| compound | space group | system | theory | remark | result |
|---|---|---|---|---|---|
| HgZn2S3 | P6_3mc | neutral zinc vacancy (site 1 of 2), vs. pure elements, 36 atoms/cell | LDA | doubtful: it includes the strain energy of another functional's geometry | ΔEf 4.03 eV |
| Cd3ZnS2Te2 | Cmm2 | - | PET-MAD-S 1.6 (machine-learned potential) | - | B0 49 GPa |